Computed values

We ran DD-RSH-CAM+SOC on Cu4 K1 Nb2 S8 Tl1 (#6) (-1% biaxial strain in the (100) plane) and found that its calculated band gap Eg is 3.0 eV.
We ran r²SCAN on As2 Ba1 S8 Ti1 (#147) and found that its calculated band gap Eg is 0.8 eV.